Simulation summary

According to PBEsol ΔSCF on r2SCAN+rVV10 geometries, a C atom (in C8H8O2Ru; bonded to 2 H and 2 C; one of 2 alike) of reacted tricarbonyl(1,3-cyclohexadiene)ruthenium (split into C8H8O2Ru (on Mo and O) and CO (on Mo)) on Mo(110), with half a layer of O in threefold hollows (2×1) (coverage 0.89 per nm²) (remark: not checked against measurements; other products may be lower) has a core-level C 1s binding-energy shift (relative to C bonded to 2 H and 2 C in gaseous Ru(chd)(CO)3, after adding the adsorbate-free surface's work function) of -1.13 eV.
At the scalar-relativistic Hartree-Fock level, a two-atom system of uncharged V and Pd in free space (lowest electronic state found, relative to the separate atoms) (remark: not checked against measurements) shows a V(r = 1.2 Å) of 46.22 eV, a V(r = 1.3 Å) of 29.33 eV, a V(r = 1.4 Å) of 18.91 eV, a V(r = 1.5 Å) of 12.53 eV, a V(r = 1.6 Å) of 8.332 eV and a V(r = 1.8 Å) of 3.321 eV.
At the ωB97M-V//ωB97X-D3(BJ) level, the gas-phase ion-pair formation e⁻ + SiF2(NEt2) → SiF(NEt2)⁺ + F⁻ + e⁻ (remark: not checked against measurements) shows a thermochemical threshold at 0 K of 9.51 eV.
According to ωB97X-D3(BJ), gaseous Li(OH) (name: hydroxolithium) has a ZPE correction of 0.361 eV.
According to PBE0-D3(BJ)//ωB97X-D3(BJ), the (CH3)2CHNHCH(CH2)CH3 + H⁻ channel of DEA to gaseous HNiPr2 (parent molecule: diisopropylamine) (remark: not checked against measurements) has a thermochemical threshold at 0 K of 3.57 eV.
At the r2SCAN + T-matrix level, Au_Si in beta-silicon nitride (space group P63/m) (charge -3, Au relaxed off the site) (remark: not checked against measurements; the defect's scattering is probably a little low; a weak resonance can come from the cell's size; this method makes the pure crystal's conductivity far too high) shows a ν_res for phonon scattering of 1.9 THz.
According to transition-state theory on rev-vdW-DF2//r2SCAN+rVV10, the reaction O-H* + MoCl5 → O-MoCl4* + HCl at a full inhibitor layer of CF3COOH (bound by CF3COOH + OH* → C2O2F3* + H2O; 3.4 per nm²), less one molecule per cell, on amorphous SiO2 with 4.1 OH per nm² (1.45 nm² cell, gas at 10 Pa) (remark: not checked against measurements; one patch of a glass that a learned potential made; the slab has a lower form; with estimated vibrations) has a kB T² d ln k/dT for the reaction from the adsorbed state at 400 °C of 0.98 eV, a log10 k_fwd (k_fwd in s⁻¹, adsorbed reactant) at 400 °C of 4.5, a base-10 logarithm of the reverse rate coefficient in s⁻¹ at 400 °C of 8.9 and a base-10 logarithm of the reactive sticking coefficient, 400 °C of -8.8.
At the rev-vdW-DF2//r2SCAN+rVV10 level, the reaction In* + 3 F* + 2 CH4(g) → In vacancy + InF(CH3)2(g) + 2 HF(g) at a top In atom (originally bonded to 3 O and 3 F) on fluorinated bixbyite In2O3(111) with 3.4 F/nm² (1.78 nm² cell) (remark: r2SCAN+rVV10 missed its lab check on which materials etch) shows an overall reaction energy per atom removed of 6.75 eV.